First-principles data

- Rb₂LaNb₂O₇Cl [P4/mmm, No. 123], nitrogen incorporated on the oxygen sublattice (6-fold site), x_N = 14.3%: DFT (r2SCAN) (remark: doubtful: differences from other cells or methods may come from unequal k-meshes, smearings or other settings) maximum local spin moment 0.817 μB
- MnHg₁₅S₁₆ [I4̄3m, No. 217]: r²SCAN+rVV10 maximum local spin moment 4.297 μB